DFT results

[LDA + Kubo-Greenwood on PBEsol geometries] amorphous Ru54Si36N10, melt-quenched, atoms at rest (remark: the same calculation in r2SCAN missed its lab check on glasses; quenched so fast that a real film may be bonded otherwise; a learned potential made the glass): zero-temperature resistivity = 234 micro-ohm cm
[HSE06 on r2SCAN geometries] amorphous In-Zn-O with In:Zn = 5:1, In atom (bonded to 6 O at 2.08 to 2.58 Å), melt-quench model no. 7, without defects (remark: such values missed their lab check, which had only other elements; a learned potential made the glass): quadrupole coupling constant C_Q of ¹¹⁵In = -266 MHz
[harmonic transition-state theory on RPBE//rev-vdW-DF2] MoF6* + H* → MoF5* + HF* on Mo/Si-terminated tetragonal MoSi2(110) (remark: the saddle is only one stage's, and another may be higher; a lower path, on which other bonds change too, may exist; DFT didn't follow the whole path; the saddle is mainly another motion than the bond's breaking): log10 of the forward rate coefficient in s⁻¹ per surface site at 200 °C, for unit coverages of the reactants = 2.7, log10 of the forward rate coefficient in s⁻¹ per surface site at 300 °C, for unit coverages of the reactants = 4.7, log10 of the forward rate coefficient in s⁻¹ per surface site at 400 °C, for unit coverages of the reactants = 6.1, log10 of the reverse reaction rate per site in s⁻¹ at unit coverages and 300 °C = 1.4
[r2SCAN] wurtzite gallium nitride, (Li_i–Li_Ga) defect complex, ground-state structure at each charge state q (remark: not checked against measurements): algebraically smallest eigenvalue of P_ij, the elastic dipole tensor, in the -1 charge state with E_F at the valence-band edge (positive if the crystal expands) = 3.3 eV, intermediate principal value of the force dipole tensor (elastic dipole, positive for dilation of the crystal) in the -1 charge state, E_F at the valence band top = 4.1 eV, largest principal value of the elastic dipole tensor in charge state -1 with the Fermi level at the VBM (positive for lattice expansion) = 6.4 eV
[ωB97M-V//r2SCAN+rVV10] amorphous-state AlOF, ligand transfer F* + In(CH3)3 → CH3* + InF(CH3)2, which hands CH3 to a top Al atom (originally bonded to 4 F and 2 O), 1.39 nm² supercell (remark: not checked against measurements; one site of one small amorphous model; the starting site has a lower form): ΔE of the deepest bound state found vs. the separated reactants = -1.96 eV, reaction energy from the most strongly bound state found to the separated products = 2.96 eV
[RPBE on r2SCAN geometries] Zn_Ta substitutional defect in amorphous Ta50N32O18, mean value over the sites sampled (remark: not checked against measurements; a learned potential made the glass; only 2 sites gave a value; sites were chosen for an easy hop of the host's atom): binding energy to a neighboring Ta vacancy (positive = attractive) = 0.01 eV, migration barrier into a neighboring Ta vacancy = 0.66 eV, relative activation energy for vacancy hopping vs Ta (barrier difference less binding) = -1.13 eV
[r2SCAN-D4/SMD//B3LYP-D4] the aqueous cleavage of the Si-N bond of Si(NHSiH3)2(NH2)-NHSiH3 (a cluster model of silicon nitride) by H2PO4⁻, 3 further explicit waters, etchant at 1 mol/L, associative path (remark: this method missed its lab check; ωB97M-V's Si-N barriers are far below those from measured etch rates): Gibbs free energy of activation ΔG‡ at 25 °C for the greatest climb from the reactants or any previously reached minimum = 32.2 kJ mol⁻¹, lg(k/s⁻¹) per bond from Eyring theory at 25 °C and c(etchant) = 1 mol/L = 7.2
[HSE06] monoclinic gallium oxide, (V_O–C_O) defect complex, O sites with 4 Ga ligands, mean bond length 2.01 Å, and 3 Ga ligands, mean bond length 1.87 Å, net spin moment 1 μB when the charge is +3 and 0 μB when it is +2 (remark: one charge is never the lowest (negative U); the pair isn't bound at some charges; the host also self-traps holes; such energies were too low in their lab check): E_opt (vertical), hole photoionization to the valence band from charge +3 = 2.43 eV
[RPBE//rev-vdW-DF2] atomic I on acac-precovered Ru(0001) (2.5 acac/nm²), 1.59 nm² cell, acac: acetylacetonate (remark: the same calculation in rev-vdW-DF2 missed its lab check on clean surfaces; the clean surface's cell may differ in width): change in E_ads with respect to the pristine surface (positive = less strongly bound) = 0.17 eV
[r2SCAN] Al_Hf in a stack of (010)-oriented m-HfO2 between (001)-oriented TiN electrodes with an O excess of 7.5 nm⁻², in m-HfO2, 8.5 Å from the outermost atomic plane of the electrode at interface 1, coordinated by 7 O, 9.4×10¹³ cm⁻² (remark: one site in one model): defect charge state in electronic equilibrium with the electrode = -1 e, defect-induced gain in Bader electrons of the electrode = -0.36, net Bader charge of the Al atom = 2.60 e, Al–O bond length, the shortest bond of the Al atom = 1.870 angstrom
[LDA] polar Pca2₁ phase of ZrO2 with 6.25 cat.% Nd and compensating vacancies on 1.56% of O sites, ε = 0% (biaxial), (001) film, Zr30Nd2O63 SQS supercell, uniform P reversal, spacer and polar layers trading places (remark: the same calculation in r2SCAN+rVV10 missed its lab check; real films switch at far lower fields): E_c,int from the path's maximum slope, forward direction = 7.5 MV/cm, E_c (intrinsic, max. path slope, backward) = 3.3 MV/cm
[HSE06] cubic boron nitride, silver diffusing interstitially, path: the lowest for long-range travel, charge 0 (remark: not checked against measurements): activation energy for migration = 2.87 eV, migration volume ΔV_m = ∂E_m/∂P = 0.0 Å3, lowest slope of migration energy vs. tensile biaxial strain in the (001) plane among hop orientations = -30 meV/%, highest slope of migration energy vs. tensile biaxial strain in the (001) plane among hop orientations = 33 meV/%, min. dE_m/dε over orientations (uniaxial stress ∥ [110], tensile ε > 0) = -310 meV/%, maximum strain derivative of the migration barrier over orientations, uniaxial stress along [110] (tensile strain positive) = 280 meV/%
[r2SCAN] aluminum arsenide in F-43m, Mg_Al at the As core of the 30° Shockley partial dislocation, Burgers vector 1/6⟨112⟩, line along ⟨110⟩, glide plane (111), core structure: glide set, with its core atoms paired along the line, one defect per 16.1 Å of line: shortest interatomic distance from Mg in the bulk crystal (charge state -1) = 2.55 angstrom, q_Löwdin(Mg), bulk, defect charge -1 = 1.44 e
[DD-PBE0 on r2SCAN+rVV10 geometries] perovskite PbTiO3 with 6 Zr for Ti in 8 formula units, one quasi-random cell, stress-free, space group Cc (remark: not checked against measurements): calculated energy band gap = 3.90 eV
[DD-r2SCAN] wurtzite aluminum nitride in P6_3mc, (Mg_Al–Ge_Al) defect complex, ground-state structure at each charge state q (remark: not checked against measurements): algebraically smallest eigenvalue of P_ij, the elastic dipole tensor, in the +1 charge state with E_F at the valence-band edge (positive if the crystal expands) = 5.9 eV, intermediate principal value of the force dipole tensor (elastic dipole, positive for dilation of the crystal) in the +1 charge state, E_F at the valence band top = 6.2 eV, largest principal value of the elastic dipole tensor in charge state +1 with the Fermi level at the VBM (positive for lattice expansion) = 11.0 eV
[r2SCAN] monoclinic HfO2 in P21/c, W on Hf's site next to interstitial H, net spin 2 μB at charge +1 and 1 μB at charge 0, in a metastable form at charge +1 (remark: the spin is unsure): ΔQ (+1/0) = 4.52 amu^½ Å, largest single-atom relaxation between charge states +1 and 0 = 1.15 angstrom